We ran r2SCAN+rVV10//rev-vdW-DF2 on the reaction Ru(PhEt)* → Ru* + PhEt* on Ru(10-15) (PhEt: ethylbenzene) (remark: this method puts whole depositions too far uphill) and found that its ΔE$_{rxn}$ (species adsorbed separately) is 0.27 eV. We ran HSE06 ΔSCF on r2SCAN geometries on a Ga atom (neighbours O at 1.80, 1.84, 1.86 and 1.87 Å; nearest metal Zn at 2.92 Å; 2.35 Å from the defect) at interstitial H (charge +1; as a hydroxyl; nearest metals Ga at 2.3 Å, Zn at 2.7 Å, In at 2.7 Å, Ga at 2.9 Å and In at 2.9 Å) in amorphous In-Ga-Zn-O (In:Ga:Zn = 1:3:2) (remark: not checked against measurements; a learned potential made the glass; without the cell's charged background, about 0.2 eV higher per unit of positive charge) and found that its core-electron binding energy shift ΔCEBE of Ga 2p from the Ga mean in the defect-free film is 0.41 eV. When MoOCl4 adsorbed on bare (111) face of iridium (supercell area 1.02 nm², p$_{gas}$ = 10 Pa) is calculated with transition-state theory on optB88-vdW//r2SCAN+rVV10 (remark: not checked against measurements; a lower, reacted state exists; the adsorbed molecule has a nearly broken bond), the log10 θ$_{eq}$ of the intact molecule at 250 °C, neglecting reactions is 0.0. We ran ωB97M-V/SMD//B3LYP-D4 on the second transition state (TS2) for breaking the Si-N bond of the Si3N4 model cluster Si(NHSiH$_{3}$)(NH$_{2}$)$_{2}$-NH$_{2}$ with HF in water (3 further explicit waters, etchant at 1 mol/L, associative path; at this point: Si-N breaks) and found that its Wiberg bond order between the central Si and the leaving N is 0.08, its IAO charge on the central Si atom is 1.84 e and its IAO-derived partial atomic charge on the N being displaced is -0.86 e. When a vacancy of Si next to interstitial H in diamond cubic Si (Fd-3m) (charge 0, spin 1/2, about Cs symmetry, nucleus: Si with 4 Si at 2.36 Å, 3.8 Å from the atom with the most spin) is calculated with PBEsol on HSE06 geometries (remark: the isotropic part lacks core polarization), the isotropic hyperfine interaction with the ²⁹Si nucleus is -22.4 MHz and the silicon-29 dipolar hyperfine coupling constant (A∥ − A$_{iso}$)/2 is -4.38 MHz. When an O atom (bonded to 2 Hf at 2.03 to 2.04 Å and 1 Ta at 2.14 Å; 2.1 Å into the monoclinic HfO2(001) from the electrode's outer plane) in a stack of monoclinic HfO2(001) between TaC(001) electrodes is calculated with PBEsol ΔSCF on r2SCAN geometries (remark: atoms' shifts narrowly missed their lab check; one small model of the interface; the oxide's binding energies are probably too high), the O 1s core-level binding energy referenced to E$_{F}$ and calibrated against one experimental peak is 530.90 eV. We ran PBEsol (partly with r2SCAN force constants) + T-matrix and Boltzmann transport on a platinum dopant on an indium site in bixbyite In$_{2}$O$_{3}$ (In(S$_{6}$) site, q = +1, without phonon-carrier scattering, n$_{def}$ = 1e20 cm⁻³) (remark: the same calculation in r2SCAN missed its lab check on dopants that give free carriers; the defect's scattering is probably a little low) and found that its lattice thermal conductivity at 300 K with defect scattering from force-constant changes only is 12.1 W m⁻¹ K⁻¹. We ran rev-vdW-DF2 on the bond scission of adsorbed SiClN(CH$_{3}$)$_{2}$ that gives N(CH$_{3}$)$_{2}$* and SiCl* on the Si-terminated (111) surface of NiSi$_{2}$ (remark: not checked against measurements) and found that its ΔE$_{rxn}$ (species adsorbed separately) is 0.27 eV. We ran HISS on interstitial hydrogen in amorphous indium gallium oxide (In:Ga = 1:5) (remark: a learned potential made the glass; not checked against measurements) and found that its standard deviation across samples of the (+1/-1) charge transition level, using the most stable site for each charge state (hydride only for charge -1) is 0.19 eV and its inter-sample standard deviation of the +1/-1 thermodynamic charge transition level, between the lowest-energy sites of each charge state is 0.21 eV. We ran ωB97M-V//ωB97X-D3(BJ) on gaseous TaCl5 (name: tantalum pentachloride) and found that its Cl 3p contribution to the orbital from which the electron is removed in vertical ionisation is 99 % and its rms radius of the orbital vacated by ionization without geometry relaxation is 2.2 Å. When the complex formed by a germanium vacancy and a silicon vacancy in zinc-blende Si$_{0.5}$Ge$_{0.5}$ (F$\bar{4}$3m) (an ordered alloy, charge -2, spin 1, about Cs symmetry, nucleus: Ge with 4 Si at 2.40 to 2.43 Å, 4.06 Å from the atom with the most spin, mean of 2 alike) is calculated with r2SCAN on HSE06 geometries, the atomic spin population (Voronoi partitioning) is 0.032 electrons. We ran scalar-relativistic r2SCAN on a pair of neutral H and In atoms in vacuum (head-on impact, CM-frame energies, lowest electronic state obtained) (remark: not checked against measurements) and found that its turning-point distance for a collision energy of 1 eV is 1.237 Å, its turning-point distance for a collision energy of 3 eV is 1.149 Å, its turning-point distance for a collision energy of 10 eV is 0.971 Å, its turning-point distance for a collision energy of 30 eV is 0.753 Å, its turning-point distance for a collision energy of 100 eV is 0.521 Å and its turning-point distance for a collision energy of 300 eV is 0.3525 Å. When the gas-phase ion-pair formation e⁻ + VO(OiPr)2 → V(OiPr)2⁺ + O⁻ + e⁻ is calculated with r2SCAN-D4//ωB97X-D3(BJ) (remark: not checked against measurements), the thermochemical threshold E$_{th}$(0 K) is 11.91 eV. When the loss of one Cl atom from adsorbed AlClF to the Al/Co-terminated CoAl(110) surface, leaving AlF* and Cl* is calculated with rev-vdW-DF2, the breaking Al-Cl bond distance at the TS is 2.59 Å, the abs(ν$_{imag}$) at the TS, rigid slab is 81 cm-1, the q$_{ads}$(TS), net Bader charge is 0.18 e and the ZPVE correction to the forward barrier height is -0.01 eV. We ran vdW-DF2 on Hf(OEt)4 adsorbed on bare Co(0001) (molecularly adsorbed at 0.68 per nm²) and found that its shortest Hf(adsorbate)-Co(surface) bond length is 2.75 Å. When the nucleophilic cleavage by F⁻ of the Si–N bond in the Si(NH$_{2}$)F$_{2}$-N(SiH$_{3}$)$_{2}$ cluster model of Si3N4 in aqueous media (with 3 extra explicit water molecules and 1 M etchant, via an associative route) is calculated with ωB97M-V/SMD//B3LYP-D4 (remark: this method missed its lab check), the Gibbs free energy of the reactant complex relative to the separated reactants at 25 °C is 26.4 kJ/mol, the first transition-state free energy referenced to the reactants at infinite separation (silicon–fluorine bond formation, 25 °C) is 43.4 kJ/mol, the Gibbs energy change from the separated reactants to the first intermediate (adduct) at 25 °C is -13.7 kJ/mol, the free energy of the second transition state (Si-O bond formation with 2 hydrogen transfers) with respect to the isolated reactants at 25 °C is 44.4 kJ/mol, the Gibbs free energy change from the separated reactants to the second intermediate, an adduct, at 25 °C is -40.8 kJ/mol and the ΔG(INT3, adduct) vs. separated reactants at 25 °C is 24.5 kJ/mol. We ran RPBE//rev-vdW-DF2 on the reaction CH2CCHC* → CHCCHC* + H* on Al/Ir-terminated IrAl(110) and found that its reaction barrier measured from the adsorbed reactant is 0.68 eV. When the reaction N-H* + RuO4 → N-RuO3(OH)* on amorphous Si$_{2}$N$_{2}$O slab bearing NH$_{2}$ (1.7 nm⁻²), OH (3.4 nm⁻²) and NH (3.4 nm⁻²) (supercell area 1.18 nm², p$_{gas}$ = 10 Pa) is calculated with transition-state theory on optB88-vdW//r2SCAN+rVV10 (remark: r2SCAN+rVV10 missed its lab check on sticking probabilities; an electron probably moves on adsorption; its edge-sharing tetrahedra may be unusually reactive; one patch of a glass that a learned potential made; the slab has a lower form; with estimated vibrations), the log10 of the first-order rate constant for reaction of the adsorbed species, in s⁻¹, at 250 °C is 0.1. When aqueous-phase [Fe(CH$_{3}$N$_{5}$)(OH)$_{2}$(H$_{2}$O)$_{3}$]+ (distorted octahedral, sextet, ligand bound by 1 ring N, protonated at ring N; ligand, in any protonation state: 5-aminotetrazolate) is calculated with B3LYP-D4/C-PCM with no outer waters, the harmonic frequency of the highest-energy normal mode is 3827 cm-1. When the (11 9 -1) surface of Cu (Fm-3m) (unreconstructed, vicinal to (110)) is calculated with RPBE on rescaled PBEsol geometries (remark: not checked against measurements), the γ$_{surf}$ is 1.33 J/m². When the complex formed by a zinc vacancy and the hydrogen interstitial in wurtzite ZnO (P6$_{3}$mc) (lowest formation energy configuration for each q) is calculated with DFT-HSE06 (remark: not checked against measurements), the (+1/0) charge transition level above the VBM at -1.5% hydrostatic volume change is 0.220 eV, the (+1/0) charge transition level above the VBM at +1.5% hydrostatic volume change is 0.323 eV, the (+1/0) charge transition level above the VBM at -2% biaxial strain in the (001) plane is 0.111 eV, the (+1/0) charge transition level above the VBM at +2% biaxial strain in the (001) plane is 0.408 eV, the ε(+1/0) − E$_{VBM}$ for the lowest-energy orientation under [100] uniaxial stress at -1% strain is 0.227 eV and the ε(+1/0) − E$_{VBM}$ for the lowest-energy orientation under [100] uniaxial stress at +1% strain is 0.268 eV. When a germanium dopant on a nickel site in Ni1 Si1 (Pnma) is calculated with RPBE (remark: not checked against measurements), the E$_{f}$ − E$_{f}$,min for Ge sites, Ni-rich limit bounded by zero native defect formation energy is 3.89 eV, the E$_{f}$ − E$_{f}$,min for Ge sites, Si-rich limit bounded by zero native defect formation energy is 0.14 eV and the formation energy above that of the most favorable Ge site, for chemical potentials at the middle of their allowed range is 2.01 eV. When an O atom (of a hydroxyl; neighbours In at 2.11 Å (which has 5 O), In at 2.14 Å (6 O); H at 0.988 Å; 0.99 Å from the defect) at interstitial H (charge +1; as a hydroxyl; nearest metals In at 2.4 Å, In at 2.6 Å, In at 2.8 Å, In at 2.9 Å and In at 3.4 Å) in amorphous In-Ga-Zn-O (In:Ga:Zn = 3:1:2) is calculated with DFT-r2SCAN (remark: such values missed their lab check; a learned potential made the glass; the sign means little, as η is near 1), the ¹⁷O NMR quadrupolar coupling parameter C_Q is -4.36 MHz and the EFG asymmetry parameter η is 0.83. When SrHfO$_{3}$ perovskite with 2 Sc on Hf sites and 1 oxygen vacancy per 8 f.u. (most stable configuration found, stress-free, Pm symmetry, pseudocubic setting (a ≤ b ≤ c)) is calculated with PBEsol on r2SCAN+rVV10 geometries (remark: this method missed its lab check), the high-frequency dielectric constant along a is 4.36, the b-axis optical permittivity is 4.39 and the ε$_{∞}$ (E ∥ c) is 4.41. We ran HSE06 on r2SCAN geometries on a Zn atom (bonded to 5 O; to 4 O without the defect; 2.75 Å from the defect) at interstitial H (charge -1; as a hydroxyl; nearest metals Ga at 2.2 Å, Ga at 2.5 Å, Ga at 2.7 Å, Zn at 2.8 Å and In at 3.0 Å) in amorphous InGaZnO4 (remark: such values missed their lab check; a learned potential made the glass; metals trap two of the electrons, and in HSE06 such forms are almost never as stable as charge +1; includes a lasting rearrangement of the glass) and found that its ⁶⁷Zn NQCC (C_Q) is -15.5 MHz. When aqueous-phase [HfCl(OH)$_{2}$(H$_{2}$O)$_{4}$]+ (singlet complex with a pentagonal-bipyramidal structure) is calculated with ωB97M-V/SMD//B3LYP-D4 with no outer waters, the bond order between hafnium and chlorine from Wiberg analysis is 0.66, the smallest WBI between Hf and coordinated OH⁻ is 0.86, the largest Wiberg index between hafnium and any coordinated OH⁻ is 0.87, the min. Hf–O(aqua) Wiberg bond order (WBO) is 0.30 and the Hf–H₂O Wiberg bond order (highest value) is 0.38. When the reaction CH2CCHC(CH2)O* + O* → CH2C(O)CHCCH* + OH* on Mo(110) is calculated with r2SCAN+rVV10//rev-vdW-DF2 (remark: the same calculation in rev-vdW-DF2 missed its lab check; a lower minimum lies just before the saddle), the activation energy relative to the separately adsorbed reactants is 1.18 eV. When benzaldehyde adsorbed on amorphous Al$_{2}$O$_{3}$ with 7.2×10¹⁴ OH/cm² (supercell area 1.11 nm², p$_{gas}$ = 10 Pa) is calculated with transition-state theory on ωB97M-V//r2SCAN+rVV10 (remark: not checked against measurements; one patch of a glass that a learned potential made; the slab has a lower form), the log10 θ$_{eq}$ of the intact molecule at 250 °C, neglecting reactions is -2.8. When the reaction Al-O + NH3 → Al-NH2 + H-O of one molecule with one Al-O bond in amorphous HfAl2O5 (at one 1.79 Å bond picked as typical, with the attacked Al bonded to 4 O, and the leaving O to 1 Al and 2 Hf at angles of 120° and 128° to the bond) is calculated with rev-vdW-DF2 on r2SCAN+rVV10 geometries (remark: barely checked against measurements; a learned potential made the glass; other bonds change too; probably about 0.2 eV too low, to judge by coupled cluster on molecules; the search is unsure in glasses with a metal; the attacked bond doesn't fully break; a higher saddle may lie on the way), the E$_{TS}$ (vs. free gas + empty glass) is 2.93 eV. When Ti(HN(CH3)2)N adsorbed on N/Ti-terminated TiN(100) is calculated with RPBE//rev-vdW-DF2 (remark: the same calculation in rev-vdW-DF2 missed its lab check), the formation energy referenced to solid Ti and gas-phase CH$_{4}$, NH$_{3}$ and H$_{2}$ is 2.81 eV. When a freestanding ZrO$_{2}$ membrane with (001) faces and 8 cation layers, derived from the polar oIII polymorph (Pca2_1) (polar axis: c, adsorbates: none, face labels: as-cut polarization) is calculated with LDA on r2SCAN+rVV10 geometries (remark: not checked against measurements; the film left that phase as it relaxed, and what it became depends on the search), the surface excess energy per unit area relative to the parent crystal, averaged over both sides is 1.843 J/m², the energy above the bulk monoclinic (P21/c) polymorph is 424.0 meV per cation and the vacuum level on the side the polarization points toward minus that on the opposite side is -0.04 eV. When an Al atom (bonded to 3 O at 1.72 to 1.74 Å and 1 N at 2.00 Å; bonded to the added N; 3.8 Å into the amorphous Al2O3 from the interface) at an O vacancy with added N (charge +3; spin moment 2 μB; 2.2 Å into the amorphous Al2O3 from the interface) in a stack of all-amorphous Al$_{2}$O$_{3}$-on-InGaZnO$_{4}$ stack is calculated with HSE06 ΔSCF (remark: atoms' shifts narrowly missed their lab check; one small model of the interface; the mean of any spin-split line; includes a wider rearrangement of the stack; atoms move off their sites; the frozen core made Al's shifts 12% off in test molecules), the E$_{B}$(Al 2p, with defect) − E$_{B}$(Al 2p, same atom without defect) is 1.36 eV.